Calculated properties

amorphous TiO₂, Ti-site Ce, mean over sites by DFT-r2SCAN (remark: the same calculation in HSE06 failed its lab check; a learned potential made the glass) → (+1/0) donor level above the valence band 0.35 eV, (0/−1) acceptor level above the valence band 2.51 eV
amorphous ZrO₂, Zr-site Au, mean over sites by DFT-HSE06 (remark: this method failed its lab check; a learned potential made the glass) → (0/−1) acceptor level above the valence band 1.03 eV, (0/−1) acceptor level below the conduction band 4.18 eV, (−1/−2) double acceptor level above the valence band 2.99 eV, (−1/−2) double acceptor level below the conduction band 2.21 eV, (−2/−3) triple acceptor level above the valence band 2.53 eV, (−2/−3) triple acceptor level below the conduction band 2.68 eV
amorphous Al₂O₃, interstitial Co, mean over sites by DFT-r2SCAN (remark: the same calculation in HSE06 failed its lab check; a learned potential made the glass) → (+3/+2) triple donor level above the valence band -0.50 eV, (+2/+1) double donor level above the valence band 1.90 eV, (+1/0) donor level above the valence band 3.52 eV
amorphous In₂O₃, interstitial C, mean over sites by DFT-HSE06 (remark: this method failed its lab check; a learned potential made the glass; only 1 of 5 sites gave a value) → (0/−2) transition level above the valence band 3.31 eV, (0/−2) transition level below the conduction band -1.12 eV
amorphous Si2N2O, interstitial Cu, mean over sites by DFT-r2SCAN (remark: the same calculation in HSE06 failed its lab check in oxides; a learned potential made the glass) → (+2/+1) double donor level above the valence band -0.22 eV, (+1/0) donor level above the valence band 2.33 eV, (0/−1) acceptor level above the valence band 2.09 eV, (+1/−1) transition level above the valence band 2.21 eV
amorphous LaAlO₃, interstitial Ti, mean over sites by DFT-HSE06 (remark: this method failed its lab check; a learned potential made the glass) → (+4/+3) transition level above the valence band 2.64 eV, (+4/+3) transition level below the conduction band 2.63 eV, (+3/+2) triple donor level above the valence band 3.81 eV, (+3/+2) triple donor level below the conduction band 1.46 eV, (+2/+1) double donor level above the valence band 4.18 eV, (+2/+1) double donor level below the conduction band 1.08 eV